Computed values

- monoclinic Ir-Ag-Cu compound Ir3AgCu4 (Cm, #8), +1% (001) biaxial strain, out-of-plane dimension fixed: DFT (PBEsol) calculated bandgap 0.00 eV
- orthorhombic C4H3IN2 (Pnma, #62): r2SCAN+D3(BJ) electron effective mass 1.03 mₑ
- TiAl2 (Cmmm), +4.5% shear strain between [001] and [010]: v2-sregTM reflectance at 589 nm 56.15 %, 589 nm refractive index 3.142, Im(ñ) at 589 nm 3.392, 193 nm refractive index 1.202, Im(ñ) at 193 nm 3.143
- monoclinic BiNbO4 (bismuth niobium oxide) (C2/c, #15), +0.75% (010) biaxial strain: DFT (r2SCAN) elastic strain energy 1.166 meV per atom, average in-plane stress (σxx + σyy)/2 (tensile > 0) 2.131 GPa